First-principles data

- 1T-LiTiS2 [P-3m1]: HSE06 hybrid DFT density of states N(E) averaged over approximately E_F ± 0.4 eV 0.377 states/eV per atom
- tetragonal yttrium ruthenium zinc boride (Y2RuZnB) [P4/mmm]: r²SCAN-L density of states N(E) averaged over approximately E_F ± 0.4 eV 0.553 states/eV per atom
- orthorhombic Pt2Pd2Fe3Co3 intermetallic [Pmn2_1], (2+2) SL: HSE06 hybrid DFT (remark: doubtful: it includes the strain energy of another functional's geometry) E_form -0.25 eV/atom
- tetragonal Sr2SiGeO6 [P4/mmm], (1+1) SL: SevenNet-l3i5 (machine-learned potential) volume per atom 10.8 Å^3/atom
- orthorhombic silver tetrafluoroaurate [Pmmn], (2+2) SL: DFT-LDA density of states N(E) averaged over approximately E_F ± 0.4 eV 0.599 states/eV per atom
- Cr10SnGe [Cmmm], 1 + 1 superlattice: TPSS density of states N(E) averaged over approximately E_F ± 0.4 eV 0.701 states/eV per atom
- tetragonal Zn2SnGeAs4 [I-4], (1+1) SL: PBEsol+D3(BJ) (remark: doubtful: a label or description may not fit the structure that was computed) computed bandgap energy 0.00 eV
- tetragonal Y4Ru2Zn2BC [P4/mmm], (1+1) SL: r2SCAN meta-GGA volume per atom 19.5 Å^3/atom